Computed values

r2SCAN with independent particles and HSE06's gap, where absorption reaches 1 per μm run on BF5In2 (space group Pnnm) (remark: by direct transitions alone, 0.11 eV above the indirect gap) finished: E(α = 1 μm⁻¹) = 4.07 eV
r2SCAN+rVV10 with independent particles and HSE06's gap, where absorption reaches 1 per μm run on AsITe (space group R3m) (remark: by direct transitions alone, 0.17 eV above the indirect gap) finished: E(α = 1 μm⁻¹) = 1.61 eV
an independent-particle absorption spectrum (r2SCAN, shifted to HSE06's gap) run on CaSbI2 (space group P-3m1) finished: E(α = 1 μm⁻¹) = 1.92 eV, electronic contribution to the relative permittivity at the independent-particle level = 5.94, calculated optical absorption edge minus bandgap = 0.68 eV
r2SCAN+D4 with independent particles and r2SCAN+D4's gap, where absorption reaches 1 per μm run on N2ZnZr (space group R-3m) (remark: by direct transitions alone, 0.65 eV above the indirect gap) finished: E(α = 1 μm⁻¹) = 1.45 eV
r2SCAN with independent particles and r2SCAN's gap, where absorption reaches 1 per μm run on AlNaO2 (space group Fd-3m), gap: own, wavelength: 800, thickness: 500 finished: E(α = 1 μm⁻¹) = 3.47 eV
r2SCAN with independent particles and HSE06's gap, where absorption reaches 1 per μm run on AgF4O2Tc (space group P-42_1m), gap: HSE06, wavelength: 589, thickness: 500 (remark: by direct transitions alone, 0.42 eV above the indirect gap) finished: E(α = 1 μm⁻¹) = 2.37 eV
r2SCAN with independent particles and r2SCAN's gap, where absorption reaches 1 per μm run on BaGaGeH (space group P3m1) finished: E(α = 1 μm⁻¹) = 0.62 eV
an independent-particle absorption spectrum (r2SCAN+D3, shifted to HSE06's gap) run on Na3NbS4 (space group I-43m) finished: E(α = 1 μm⁻¹) = 2.66 eV, electronic contribution to the relative permittivity at the independent-particle level = 5.46, difference in optical absorption threshold between polarizations = 0.00 eV, calculated optical absorption edge minus bandgap = 0.00 eV
an independent-particle absorption spectrum (r2SCAN, shifted to HSE06's gap) run on Ba2GaSbO6 (space group Fm-3m) finished: E(α = 1 μm⁻¹) = 2.56 eV, electronic contribution to the relative permittivity at the independent-particle level = 4.17, difference in optical absorption threshold between polarizations = 0.00 eV, calculated optical absorption edge minus bandgap = 0.41 eV
r2SCAN+rVV10 with independent particles and r2SCAN+rVV10's gap, where absorption reaches 1 per μm run on InS (space group R3m) finished: E(α = 1 μm⁻¹) = 1.36 eV
r2SCAN with independent particles and optB86b-vdW's gap, where absorption reaches 1 per μm run on As2GeTe4 (space group R-3m) (remark: by direct transitions alone, 0.18 eV above the indirect gap) finished: E(α = 1 μm⁻¹) = 0.38 eV
an independent-particle absorption spectrum (r2SCAN, shifted to HSE06's gap) run on Hg3SiF6 (space group P2/m) (remark: by direct transitions alone, 0.46 eV above the indirect gap) finished: E(α = 1 μm⁻¹) = 1.93 eV
r2SCAN with independent particles and G0W0's gap, where absorption reaches 1 per μm run on KMoO6Ta (space group Cmm2) (remark: 0.74 eV above the gap) finished: E(α = 1 μm⁻¹) = 4.12 eV
r2SCAN with independent particles and HSE06's gap, where absorption reaches 1 per μm run on orthorhombic CaTiO3 (space group Pnma) finished: E(α = 1 μm⁻¹) = 3.97 eV
r2SCAN+rVV10 with independent particles and HSE06's gap, where absorption reaches 1 per μm run on CaLiP (space group P4/nmm) (remark: by direct transitions alone, 0.07 eV above the indirect gap) finished: E(α = 1 μm⁻¹) = 1.85 eV
an independent-particle absorption spectrum (r2SCAN, shifted to HSE06's gap) run on Sr2(O2)F2 (space group C2/m) (remark: by direct transitions alone, 0.17 eV above the indirect gap) finished: E(α = 1 μm⁻¹) = 5.59 eV